the reaction H2* → 2 H* on Ir(111) precovered with 1.2 (EtCp) per nm², 1.61 nm² cell by rev-vdW-DF2 (remark: this method missed its lab check on clean surfaces' barriers; the saddle is mainly another motion than the bond's breaking) → activation barrier from the adsorbed reactant 0.14 eV, reverse activation barrier from the separately adsorbed products 0.74 eV, energy of the transition state relative to the gas-phase reactant 0.05 eV
breakup of surface-bound Ru(PF₃) into surface-bound Ru and PF₃ fragments on (0001)-oriented ruthenium predosed with oxygen to a surface density of 9.8 atoms/nm², lateral cell area: 1.02 nm² by rev-vdW-DF2 (remark: this method missed its lab check on clean surfaces' barriers; the barrier may be too high, as the path starts above the reactants' lowest state; the saddle has no imaginary mode on a rigid slab) → activation barrier from the adsorbed reactant 1.21 eV
surface decomposition of CHC* to C2* + H* on the Al termination of Al₃Ti(110) by r²SCAN+rVV10//rev-vdW-DF2 (remark: the same calculation in rev-vdW-DF2 missed its lab check) → activation barrier from the adsorbed reactant 1.21 eV
elementary step CCHCH₂CCCHCHC* + * → CHCCCH₂CHC* + CHC* on Rh(211) by rev-vdW-DF2 (remark: this method missed its lab check) → activation barrier from the adsorbed reactant 1.29 eV
the reaction C2H4* → 2 CH2* on Si-terminated TaSi2(10-12) by r²SCAN+rVV10//rev-vdW-DF2 (remark: the same calculation in rev-vdW-DF2 missed its lab check; the surface itself rearranges) → activation barrier from the adsorbed reactant 1.04 eV, energy of the transition state relative to the gas-phase reactant -0.24 eV
cyclo[CCCHCHCH]* → CHCHCHCC* on Al-terminated Al₃Ta(110) by optB88-vdW//rev-vdW-DF2 (remark: the same calculation in rev-vdW-DF2 missed its lab check) → activation barrier from the adsorbed reactant 1.41 eV
reaction Ta(N(CH3)2)N* → TaN* + N(CH3)2* on N-terminated ε-TaN(10-11) by RPBE//rev-vdW-DF2 → activation barrier from the adsorbed reactant 0.99 eV
SiCl₂F_ads → SiClF_ads + Cl_ads on silicon-terminated TiSi₂(111) with the C54 structure by optB88-vdW//rev-vdW-DF2 (remark: the same calculation in rev-vdW-DF2 missed its lab check; the saddle has no imaginary mode on a rigid slab) → activation barrier from the adsorbed reactant 0.25 eV
reaction C2* → 2 C* on Si-terminated PtSi(011) (axes b < a < c) by optB88-vdW//rev-vdW-DF2 (remark: the same calculation in rev-vdW-DF2 missed its lab check; the surface itself rearranges) → activation barrier from the adsorbed reactant 2.56 eV
surface reaction Al(CH₃)F_ads → Al(CH₃)_ads + F_ads on NiAl(110), Al/Ni termination by r²SCAN+rVV10//rev-vdW-DF2 (remark: the same calculation in rev-vdW-DF2 missed its lab check; the top lies below the separated reactants or products) → activation barrier from the adsorbed reactant 0.83 eV
*CH₂NH₂ → *CHNH₂ + *H over Mo(321) by rev-vdW-DF2 (remark: this method missed its lab check) → activation barrier from the adsorbed reactant 0.75 eV
reaction Ti(CH3CH(CH3)O)3* → Ti(CH3CH(CH3)O)2* + CH3CH(CH3)O* on N/Ti-terminated TiN(100) by rev-vdW-DF2 (remark: this method missed its lab check) → activation barrier from the adsorbed reactant 1.41 eV
Al(CH₃)₂Cl* → Al(CH₃)Cl* + CH₃* on Al/Sc-terminated Al₃Sc(111) by rev-vdW-DF2 (remark: this method missed its lab check) → activation barrier from the adsorbed reactant 0.44 eV, energy of the transition state relative to the gas-phase reactant -0.99 eV
decomposition of adsorbed Ti(CH₃)₂ to adsorbed Ti(CH₂)(CH₃) and adsorbed H on silicon-terminated TiSi(210) (indexed with b < c < a) by r²SCAN+rVV10//rev-vdW-DF2 (remark: the same calculation in rev-vdW-DF2 missed its lab check) → activation barrier from the adsorbed reactant 1.09 eV
the reaction SiBrI2* → SiI2* + Br* on Si-terminated tetragonal MoSi2(112) by r²SCAN+rVV10//rev-vdW-DF2 (remark: the same calculation in rev-vdW-DF2 missed its lab check; the surface itself rearranges) → activation barrier from the adsorbed reactant 0.56 eV
CHOH(a) → HCO(a) + H(a) on the Si-terminated (112) face of the tetragonal polymorph of WSi₂ by optB88-vdW//rev-vdW-DF2 (remark: the same calculation in rev-vdW-DF2 missed its lab check; the surface itself rearranges) → activation barrier from the adsorbed reactant 0.83 eV